BiPoTl₃ in P2₁/m | r²SCAN+rVV10 | Tl 6s PDOS per atom integrated over occupied states: 1.7 | centroid of the occupied Tl 6s PDOS (EF = 0): -5.98 eV | Tl 6p PDOS per atom integrated over occupied states: 1.3 | Bi 6s PDOS per atom integrated over occupied states: 1.8 | centroid of the occupied Bi 6s PDOS (EF = 0): -11.03 eV | Bi 6p PDOS per atom integrated over occupied states: 3.1